Computed values

compound & symmetry & case & functional & result \\
\hline
SbTe & Pm, monoclinic & - & r²SCAN+rVV10 & volume 31.9 Å³/atom \\
Y2Sn3S6 & C2/m, monoclinic & neutral S-site vacancy & HSE06+D3 & change of the net moment by a vacancy 0.00 μB \\
CuZn2ScS4 & I-42m, tetragonal & (101) facet, slab: large & the study of adsorption in HSE06+D4 (starting from r²SCAN's structures) & adsorption energy of CO by HSE06+D4 -0.72 eV \\
TiCoGe & F-43m & (331) surface & r2SCAN meta-GGA & surface energy 1.86 J/m2 \\